Calculated properties

transition-state theory on r2SCAN+rVV10 (no better than guessing on published processes) predicts that the initial uptake of MoOCl4 with no inhibitor on TiN(100) (bare) versus OH-terminated a-Al2O3 at 7.2 per nm² (partial pressure of the precursor: 10 Pa) (remark: this method missed its lab check on sticking probabilities; first steps on ideal surfaces, not a film's selectivity; one patch of a glass that a learned potential made; the slab has a lower form; this approach missed its lab check on selectivity; uptake on TiN(100) may be too high) has a log10(rate on TiN(100) / rate on Al2O3) at 250 °C of 0.0, a log10(rate on TiN(100) / rate on Al2O3) at 400 °C of 0.0 and a log10(rate on TiN(100) / rate on Al2O3) at 550 °C of 0.0.